formula & case & theory & remark & coating-induced spin moment change of the ferromagnetic slab [μB per molecule] \\
\hline
clean Ni(111) & ordered monolayer of the thiol C8H18S (R-SH → RS* + ½ H2, R = octyl), coverage 3.85 molecules nm⁻², 1 per surface cell & BEEF-vdW on rev-vdW-DF2 geometries & not checked against measurements; uncertain by about 0.2 μB & -0.2 \\
clean Co(0001) & ordered monolayer of the carboxylic acid C7H5F9O2 (R-COOH → RCOO* + ½ H2, R = 1H,1H,2H,2H-perfluorohexyl), coverage 3.81 molecules nm⁻², 2 per surface cell & r2SCAN+rVV10 on rev-vdW-DF2 geometries & not checked against measurements; uncertain by about 0.2 μB & 0.4 \\